{"compound": "monoclinic hafnium oxide", "system": "substitutional Si impurity at the Hf site paired with a substitutional Al impurity at the Hf site, charge 0, spin 1/2, about C1 symmetry, nucleus: O with 4 Hf at 2.14 to 2.32 Å, 2.49 Å from the atom with the most spin", "method": "PBEsol on HSE06 geometries", "remark": "a lower, rearranged state exists", "isotropic ¹⁷O hyperfine constant A_iso [MHz]": -12.2, "anisotropic part b of the ¹⁷O hyperfine interaction (A∥ = a_iso + 2b) [MHz]": -8.87, "¹⁷O quadrupole coupling constant [MHz]": -0.86, "site spin magnetisation (Voronoi-cell integration) [electrons]": 0.054}